r²SCAN+rVV10 run on amorphous SiO₂ surface with 4.1 OH groups per nm², band of the O-H stretch of weakly hydrogen-bonded OH bonded to Si (one mode per cell) at the reacting site after the step O-H* + O-Si(nPr)Cl2* → (O)2Si(nPr)Cl* + HCl (earlier: Si(nPr)Cl3 binds at O-H and loses Cl as HCl), cell area 1.5 nm² (remark: such values missed their lab check in r2SCAN+rVV10; one small patch, and a learned potential made the glass; the product may have lower forms; rough for a hydrogen-bonded group) finished: anharmonic wavenumber (Morse estimate) = 3587 cm-1
r²SCAN+rVV10 run on (0001) surface of β-Si₃N₄ bearing 6.0 NH₂ and 6.0 NH per square nanometer, band of the symmetric N-H stretch of weakly hydrogen-bonded NH2 bonded to Si (one mode per cell) at the reacting site after the step N-HfCl3* + N2H4 → N-HfCl2(NHNH2)* + HCl (earlier: HfCl4 binds at N-H and loses Cl as HCl), cell area 1.5 nm² (remark: such values missed their lab check in r2SCAN+rVV10; the product may have lower forms; rough for a hydrogen-bonded group) finished: anharmonic wavenumber (Morse estimate) = 3364 cm-1